DFT results

MnNiO2 (space group Fd-3m)
functional: GGA-PBE
remark: not the ground state; doubtful
DOS within ~0.4 eV of EF: 1.064 states/eV per atom
spin polarization near EF: -18.00 %
maximum local spin moment: 3.827 Bohr magnetons

O5WZr (space group I4mm)
functional: HSE06@PBE
theoretical smallest direct gap: 3.168 eV